Calculated properties

optB88-vdW//rev-vdW-DF2 predicts that the breakup of surface-bound SiCl₂CH₃ into surface-bound SiClCH₃ and Cl fragments on (021)-oriented, Si-terminated C49 TiSi₂ (crystal axes chosen so that a < c < b) (remark: not checked against measurements) has a reaction energy (each species adsorbed separately) of -0.41 eV.